Simulation summary

Q: What does G0W0 from r2SCAN + r2SCAN relaxation energies give for the Se_O defect in alpha-Ga2O3 in R-3c (remark: an unsure finite-size correction; the host's gap may be too narrow; not converged with the cell's size; not checked against measurements)?
A: The (6+/5+) charge transition level above the VBM is 0.87 eV, the (5+/4+) charge transition level above the VBM is 1.41 eV and the (4+/0) charge transition level above the VBM is 2.21 eV.

Task: estimate the G0W0 from r2SCAN + r2SCAN relaxation energies result for the W_i defect in ordered In0.25Al0.75P in P-43m (ordered phase of the alloy) (remark: a lower state may be missing; spin-orbit coupling matters here, and is left out; less sure for a partly filled d or f shell; the host's gap may be too narrow; not converged with the cell's size; not checked against measurements).
Answer: (+/0) charge transition level above the VBM 1.43 eV

Q: What does HSE give for substitutional fluorine on the sulfur sublattice of an unsupported 2H-WS2 monolayer at 2% tensile biaxial strain (remark: such values missed their lab check)?
A: The (+/0) charge transition level above the VBM is 0.84 eV, the (+/0) charge transition level below the CBM is 1.04 eV, the defect level ε(+1/0) with respect to the vacuum level is -5.19 eV, the (0/-) charge transition level above the VBM is 2.12 eV, the (0/-) charge transition level below the CBM is -0.25 eV and the defect level ε(0/-1) with respect to the vacuum level is -3.91 eV.

Task: estimate the HISS result for Mg on Hf's site next to interstitial H in HfZrO4 in Pc (net spin 1 μB at charge +2 and 0 μB at charge +1, in a metastable form at charge +1) (remark: the host itself traps this carrier about as well; this method missed its lab check).
Answer: (2+/+) charge transition level above the VBM 1.11 eV and (2+/+) charge transition level below the CBM 5.39 eV

Q: What does r²SCAN give for an excess Mo atom in non-crystalline Y2O3 (mean over the most stable site of each cell) (remark: not checked against measurements; a learned potential made the glass; charge or spin leaves the guest in some cells)?
A: The (+/0) charge transition level above the VBM is 3.50 eV.

Task: estimate the HISS result for the (P_Si + P_Si) complex in β-Si3N4 (spin state with total moment 0 μB for defect charge 0 and 1 μB for defect charge -1) (remark: it has rearranged away from the named sites; one charge is never the lowest (negative U); this method missed its lab check).
Answer: (0/-) charge transition level above the VBM 5.44 eV and (0/-) charge transition level below the CBM 1.19 eV

Q: What does HSE give for F on O's site next to a vacancy of O in α-quartz SiO2 in P3221 (net spin 0 μB at charge +3 and 1 μB at charge +2, in a metastable form at charge +2) (remark: one charge is never the lowest (negative U); the pair isn't bound at some charges; an unsure charge correction)?
A: The (3+/2+) charge transition level above the VBM is 3.23 eV and the (3+/2+) charge transition level below the CBM is 4.59 eV.

Q: What does HSE give for the Cl_i defect in C-type Dy2O3 (remark: a lower state may be missing; the carriers may be the host's own; a charge may not be stable; the host's gap may be too narrow; this method missed its lab check; 4f levels left out)?
A: The (2+/+) charge transition level above the VBM is 0.37 eV and the (2+/+) charge transition level below the CBM is 5.09 eV.

Task: estimate the r2SCAN+rVV10 with HSE06 band edges result for the W_Al defect in ordered AlSb0.75As0.25 in P-43m (ordered phase of the alloy) (remark: spin-orbit coupling matters here, and is left out; less sure for a partly filled d or f shell).
Answer: (+/0) charge transition level above the VBM 0.80 eV and (+/0) charge transition level below the CBM 0.63 eV

Task: estimate the HSE result for the Pd_Ti defect in tetragonal TiSrO3 (spin state with total moment 0 μB for defect charge 0 and 1 μB for defect charge -1) (remark: depends on the cell's size; may include a distortion of the host itself).
Answer: (0/-) charge transition level above the VBM 2.24 eV and (0/-) charge transition level below the CBM 1.12 eV

Task: estimate the DD-r2SCAN result for the Ag_Zn defect in ZnO (most stable configuration of each charge state) (remark: not checked against measurements).
Answer: (+/0) charge transition level above the VBM 0.65 eV, pressure coefficient of the (+1/0) transition level relative to the valence band maximum -7 meV/GPa and d(EC − ET)/dp, +1/0 level 22 meV/GPa

Task: estimate the r²SCAN result for Cu on Zr's site in monoclinic ZrO2 in P21/c (net spin 1 μB at charge 0 and 0 μB at charge -1) (remark: the spin is unsure; this method missed its lab check).
Answer: (0/-) charge transition level above the VBM 0.40 eV and (0/-) charge transition level below the CBM 3.76 eV

Task: estimate the DD-r2SCAN result for the (Y_Hf + N_O) complex in o-HfO2 in Pca2_1 (most stable configuration of each charge state) (remark: not checked against measurements).
Answer: (2+/+) charge transition level above the VBM 1.98 eV, pressure coefficient of the (+2/+1) transition level relative to the valence band maximum -1 meV/GPa and d(EC − ET)/dp, +2/+1 level 12 meV/GPa

Task: estimate the PBEsol on r2SCAN geometries result for a single Ir interstitial in amorphous SiOₓ, x = 1.75 (mean over the most stable site of each cell) (remark: not checked against measurements; the glass is a bond-switching model; a charge between them is left out, as it didn't stay on the guest; inside a band).
Answer: (3+/+) charge transition level above the VBM -0.28 eV

Q: What does DD-RSH-CAM give for the Ag_Al defect in ordered Sc0.125Al0.875N in Cm (atomically ordered alloy, substitution at the 2a Wyckoff site, 4 neighbouring N atoms, average site–N distance 1.91 Å) (remark: less sure for a partly filled d or f shell; the carriers may be the host's own; a charge may not be stable)?
A: The (4+/+) charge transition level above the VBM is 0.86 eV and the (4+/+) charge transition level below the CBM is 5.15 eV.

Task: estimate the HISS result for a vanadium dopant on an aluminum site in AlN (spin state with total moment 0 μB for defect charge +2 and 1 μB for defect charge +1) (remark: this method missed its lab check).
Answer: (2+/+) charge transition level above the VBM 1.36 eV and (2+/+) charge transition level below the CBM 5.25 eV

Task: estimate the rev-vdW-DF2 result for an adatom of B on free-standing monolayer 2H-MoSe2 (remark: the same atoms are lower as another defect; such values missed their lab check).
Answer: (0/-) charge transition level above the VBM 1.56 eV, (0/-) charge transition level below the CBM -0.07 eV and defect level ε(0/-1) with respect to the vacuum level -3.97 eV

Q: What does HISS give for the Tc_Al defect in α-Al2O3 (spin state with total moment 2 μB for defect charge +2 and 3 μB for defect charge +1) (remark: this method missed its lab check)?
A: The (2+/+) charge transition level above the VBM is 1.28 eV and the (2+/+) charge transition level below the CBM is 8.16 eV.

Task: estimate the HISS result for interstitial C next to interstitial H in C in Fd-3m (net spin 1 μB at charge 0 and 0 μB at charge -1) (remark: this method missed its lab check).
Answer: (0/-) charge transition level above the VBM 4.81 eV and (0/-) charge transition level below the CBM 1.21 eV

Q: What does HSE give for the Nb adatom defect in free-standing monolayer WSe2 (2H phase) (remark: the same atoms are lower as another defect; such values missed their lab check)?
A: The (2+/+) charge transition level above the VBM is -0.20 eV, the (2+/+) charge transition level below the CBM is 2.28 eV, the defect level ε(+2/+1) with respect to the vacuum level is -5.68 eV, the (+/0) charge transition level above the VBM is 0.98 eV, the (+/0) charge transition level below the CBM is 1.10 eV and the defect level ε(+1/0) with respect to the vacuum level is -4.50 eV.

Q: What does r2SCAN+rVV10 + spin-orbit coupling give for lutetium atom replacing molybdenum in a free-standing 2H-MoS2 monolayer (remark: such values missed their lab check)?
A: The (-/2-) charge transition level above the VBM is 1.80 eV, the (-/2-) charge transition level below the CBM is -0.07 eV and the defect level ε(-1/-2) with respect to the vacuum level is -4.32 eV.

Task: estimate the HISS result for the (V_Ge + Si_Ge) complex in Ge (spin state with total moment 2 μB for defect charge -2 and 1 μB for defect charge -3) (remark: the spin is unsure; the pair isn't bound at some charges; this method missed its lab check).
Answer: (2-/3-) charge transition level above the VBM 0.78 eV and (2-/3-) charge transition level below the CBM 0.28 eV

Q: What does HISS give for interstitial C in 3C-SiC in F-43m (net spin 0 μB at charge +2 and 1 μB at charge +1) (remark: this method missed its lab check)?
A: The (2+/+) charge transition level above the VBM is 1.23 eV and the (2+/+) charge transition level below the CBM is 1.52 eV.

Task: estimate the r2SCAN+rVV10 + spin-orbit coupling result for OH on S's site in free-standing monolayer SnS (puckered) (remark: one charge is never the lowest in HSE06 (negative U); such values missed their lab check).
Answer: (+/0) charge transition level above the VBM 1.26 eV, (+/0) charge transition level below the CBM 0.53 eV, defect level ε(+1/0) with respect to the vacuum level -3.70 eV, (0/-) charge transition level above the VBM 1.12 eV, (0/-) charge transition level below the CBM 0.67 eV and defect level ε(0/-1) with respect to the vacuum level -3.84 eV